Simulation summary

compound	system	method	remark	quadrupole coupling eQVzz/h of ⁹⁵Mo [MHz]	field-gradient asymmetry η
monoclinic hafnium oxide	Mo_{Hf}, charge -3, spin 1/2, about C1 symmetry, nucleus: Mo with 5 O at 2.04 to 2.27 Å and 1 Hf at 2.74 Å, part of the defect and with the most spin	HSE06	not checked against measurements; this charge is never the stable one	-4.11	0.22
silicon-I	Mo_{i}, charge +1, spin 1/2, about C3v symmetry, nucleus: Mo with 10 Si at 2.43 to 2.80 Å, part of the defect and with the most spin	HSE06	not checked against measurements; sensitive to the k-mesh	-1.85	0.00